crystal  case  functional  remark  harmonic freq. (intensity-weighted avg.) [cm-1]
α-cristobalite SiO2(101) surface with 4.9 single silanol groups per nm²  band of the Si-O stretch of OH bonded to Si (mixed with the motion of the slab's own bonds; the higher in wavenumber of 2 such; 2 modes per cell) at the reacting site after the step O-H* + Mo(NtBu)2(NMe2)2 → O-Mo(NtBu)2(NMe2)* + HNMe2, 1.6 nm² per periodic cell  DFT-PBEsol  such values missed their lab check in r2SCAN+rVV10; the product may have lower forms  948